Cu13Ta3Nb9O36 (P1), species: O2 by r2SCAN → O2 release energy 3.08 eV per molecule, weight fraction released as O2 in the first step 3.5 %